{"formula": "PtNa2H6", "sg": "Fm-3m", "xc": "r²SCAN", "bulk/shear modulus ratio": 1.44, "longitudinal sound velocity [km/s]": 3.41, "speed of sound (transverse waves) [km/s]": 2.05, "v_m [km/s]": 2.27, "Θ_D [K]": 307, "glass limit of κ_lat [W/m-K]": 0.86}
{"formula": "Pt3RhGe2", "sg": "Pmc21", "xc": "r²SCAN", "n(Rh 4d) per atom summed over filled states": 8.5, "Rh 4d-band center vs. E_F (occupied states) [eV]": -2.29, "n(Pt 5d) per atom summed over filled states": 9.0, "Pt 5d-band center vs. E_F (occupied states) [eV]": -3.82, "n(Ge 4s) per atom summed over filled states": 1.4, "Ge 4s-band center vs. E_F (occupied states) [eV]": -10.19}
{"formula": "C10H12Cl2CuN4O2", "sg": "P-1", "xc": "r2SCAN+rVV10", "magnitude of the O quadrupole coupling constant [MHz]": 10.4, "frequency of the uppermost O NQR line [MHz]": 2.96, "electric field gradient V_zz at Cl [×10²¹ V/m²]": 12.1, "asymmetry parameter of the electric field gradient at Cl": 0.38, "magnitude of the Cl quadrupole coupling constant [MHz]": 23.9, "frequency of the uppermost Cl NQR line [MHz]": 12.2}
{"formula": "ScCa2S3", "sg": "P-3m1", "xc": "r²SCAN", "bulk modulus B [GPa]": 74}
{"formula": "BiCuNiO4", "sg": "Imma", "xc": "r2SCAN+U", "atomic volume [A^3/atom]": 12.3}
{"formula": "NbMgBa2O6", "sg": "Fm-3m", "xc": "r²SCAN", "T_C [K]": 132, "T_ord (mean field) [K]": 174, "Weiss temperature [K]": 174, "total magnon bandwidth W_mag [meV]": 865}
{"formula": "AlCsPo2", "sg": "C2/c", "xc": "r2SCAN+rVV10", "hole effective mass at 4 degrees from the crystallographic a direction [m_0]": 0.47, "m_h* (4° from c*) [m_0]": 0.82, "b-axis hole mass m_h,b [m_0]": 1.2}
{"formula": "V4O13P2", "sg": "P1", "xc": "r2SCAN+U shifted to the HSE06 gap", "refractive index at 589 nm at 31° to the c axis": 2.22, "589 nm refractive index along an indicatrix axis inclined at 43° to a": 2.27, "RI at 589 nm (vibration direction 45° from b)": 2.38}
{"formula": "CsMnC2O6", "sg": "P-1", "xc": "r2SCAN+U", "electric field gradient V_zz at Cs [×10²¹ V/m²]": -18.4, "asymmetry parameter of the electric field gradient at Cs": 0.15, "magnitude of the Cs quadrupole coupling constant [MHz]": 1.53, "frequency of the uppermost Cs NQR line [MHz]": 0.327, "electric field gradient V_zz at Mn [×10²¹ V/m²]": -3.39, "asymmetry parameter of the electric field gradient at Mn": 0.20}
{"formula": "C16H16FNO3", "sg": "P21", "xc": "r2SCAN+rVV10", "electric field gradient V_zz at N [×10²¹ V/m²]": -9.04, "asymmetry parameter of the electric field gradient at N": 0.17, "magnitude of the N quadrupole coupling constant [MHz]": 4.47, "frequency of the uppermost N NQR line [MHz]": 3.54, "electric field gradient V_zz at F [×10²¹ V/m²]": 27.2, "asymmetry parameter of the electric field gradient at F": 0.17}
{"formula": "MnCo5Ge3", "sg": "P63/mcm", "xc": "r²SCAN", "Mn 3d PDOS at E_F (states/eV/Mn atom)": 0.31, "Co 3d PDOS at E_F (states/eV/Co atom)": 0.51, "Ge 4s PDOS at E_F (states/eV/Ge atom)": 0.016, "Ge 4p PDOS at E_F (states/eV/Ge atom)": 0.12}
{"formula": "IrRh2Cr", "sg": "Amm2", "xc": "r²SCAN", "heat of formation [eV atom⁻¹]": -0.16}